When an In atom (bonded to 7 O; 3.89 Å from the defect) at an O vacancy holding one H (charge -1; as H on metal; the missing O was bonded to 3 In; nearest metals In at 1.7 Å, In at 1.9 Å, In at 2.2 Å, In at 3.3 Å and In at 3.7 Å) in amorphous In2O3 is calculated with DFT-r2SCAN (remark: such values missed their lab check, which had only other elements; a learned potential made the glass; the structure isn't a minimum in HSE06; it may ionize in a larger cell; metals trap two of the electrons, and in HSE06 such forms are almost never as stable as charge +1; the sign means little, as η is near 1), the quadrupole coupling C_Q of ¹¹⁵In is 142 MHz and the field-gradient asymmetry η is 0.96.
When a gain peak (mostly the O-H stretch of weakly hydrogen-bonded OH bonded to Si and Y) in the infrared difference spectrum (after less before, reacting groups only, field normal to the surface, 20 cm-1 line width) of the step Y-O-H* + HfCl4 → Y-O-HfCl3* + HCl (earlier: YCp3 binds at O-H and loses Cp as CpH, then H2O replaces the grafted group's Cp with OH, releasing CpH (twice)) on α-cristobalite SiO2(101) surface with 4.9 single silanol groups per nm² (cell covering 1.6 square nanometres) is calculated with r2SCAN+rVV10 (remark: not checked against measurements; one OH had gained or lost an atom beforehand, which the equation doesn't show; noisy force constants; the product may have lower forms), the infrared intensity gained (per cell, as that of one line of the same height) is 210 km/mol.